crystal & symmetry & system & method & HSE06 valence-band density-of-states mass [mₑ] \\
\hline
HNa & P6₃/mmc, No. 194 & carriers: holes & PBEsol, with HSE06's band energies & 6.96 \\
B₂SSe₅W₂ & P3m1, No. 156 & carriers: holes & PBEsol, with HSE06's band energies & 0.86 \\